First-principles data

FeGa2Se4 [I-42m] was studied in PET-OMat-S (machine-learned potential), where its lowest zone-center optical phonon frequency (negative if imaginary) equals 75.58 1/cm.
LaYTa₂O₈ [#3] (shear strain of +4.5% between the [010] and [100] directions) was studied in DFT (PBE) (remark: doubtful), where its effective mass of electrons equals 1.83 m_0.
Within DFT (PBE), Li₇Ge₂ [#65] (using the Li₇Sn₂ cell parameters) is found to have a mean distance to the closest neighbouring atom of 2.731 Å and an average Ge-site bond length (14 nearest neighbors) of 3.019 Å.
Ga₂AlAs₃ [#8] (Cm-ordered, unlike-pair fraction 44%) was studied in DFT (PBEsol), where its energy relative to the Cm ordering with 50% unlike pairs equals -0.275 meV/atom.
Within DFT-LDA, wurtzite CdS [P63mc] (-1.2% biaxial strain in the (11-20) plane) is found to have a hole effective mass mh* harmonically averaged over directions of 0.307 m_0, an elastic strain energy of 1.982 meV/atom and an avg. in-plane stress (+ = tension) of -1.000 GPa. In the lab, unstrained CdS (P63mc) shows a hole mass of 0.8 m_e (300 K).
SnMgO₂ [#99] was studied in r2SCAN meta-GGA, where its theoretical lowest direct bandgap equals 2.494 eV.
ordered Cd₀.₄Zn₀.₆S₀.₆Te₀.₄ [#160] ((11-20) in-plane biaxial strain of +0.5%) was studied in Stillinger-Weber (force field), where its elastic strain energy equals 0.512 meV/atom and its avg. in-plane stress (+ = tension) equals 0.647 GPa.
NbWTiVO₈ [#8] was studied in MACE-MPA-0 (machine-learned potential) (remark: without LO-TO splitting), where its highest Γ-point phonon frequency equals 791 1/cm.
Within optB86b-vdW, Pt₃Cd₃Ga₂ [#25] (+1.6% [001] uniaxial strain) is found to have an electronic DOS in a window of about ±0.2 eV centered on the Fermi energy of 0.329 states/eV per atom, an elastic strain energy of 0.715 meV/atom and an applied uniaxial stress (σ > 0 for tension) of 0.912 GPa.
Within DFT-LDA, CuSnO2 [P4mm] (-3% uniaxial strain along [100]) (remark: doubtful) is found to have an elastic strain energy of 6.526 meV/atom.
Within PBE+D3(BJ), YBr₃ [#12] (using the YCl₃ cell parameters) is found to have a mean distance to the closest neighbouring atom of 2.761 Å and an average Br-site bond length (2 nearest neighbors) of 2.761 Å.
GaB₃P₄ [#215] was studied in GFN1-xTB (tight binding) (remark: without LO-TO splitting), where its highest Γ-point phonon frequency equals 649 1/cm.
Sc2GaN3 [P-3m1] (-2.4% uniaxial strain along [11-20]) was studied in PBE0, where its theoretical band-gap energy equals 2.54 eV.
Within MACE-MPA-0 (machine-learned potential), LiPdSn2 [Fm-3m] is found to have a bulk modulus of 67 GPa.
Within DFT-LDA, ScInBi₂O₆ [#146] is found to have an effective mass of electrons of 0.76 m_0.
Pb₂SnTiO₆ [#160] was studied in LAK, where its theoretical lowest direct bandgap equals 3.233 eV.
PtPdTe₄ [#14] (+2.4% [001] uniaxial strain) was studied in DFT-LDA, where its mean atomic volume equals 24.0 Å³/atom.
Within Stillinger-Weber (force field), ordered Hg₀.₂₅Zn₀.₇₅S₀.₇₅Se₀.₂₅ [#156] is found to have a bulk modulus of 82 GPa.
Within DFT (PBEsol), cubic TiO₂ [#225] (remark: doubtful) is found to have a lowest zone-center optical phonon frequency (negative if imaginary) of 45.98 1/cm.
Within revPBE, CSi2O6 [C222] is found to have a theoretical band-gap energy of 6.12 eV.
Within vdW-DF2, LiInO₂ [#123] (P = 20 GPa) is found to have a lowest zone-center optical phonon frequency (negative if imaginary) of -398.1 1/cm.
Ag₅Al₃ [#5] was studied in DFT-LDA, where its mean atomic volume equals 15.6 Å³/atom.
ordered Ta₀.₂Nb₀.₈C [#166] was studied in DFT (PBE), where its mean atomic volume equals 11.3 Å³/atom.
Within r2SCAN meta-GGA, wurtzite AlN is found to have a lattice parameter a of 3.105 Å, a length of lattice vector c of 4.975 Å, a mass density of 3.277 g/cm3 and a mean distance to the closest neighbouring atom of 1.887 Å. As measured, it has a = 3.11, c = 4.98 Å (wurtzite, 298 K, ultrafine powder, X-ray diffraction) and a density of 3.255 g/cm³ (hexagonal, 298 K).